Computed values

PBE0 run on zircon VLuO4, Ni_V defect, 1 out of 6 finished: calculated gap between filled and empty levels = 0.000 eV, net spin moment of the cell = 3 μB, largest spin moment on one atom = 1.710 μB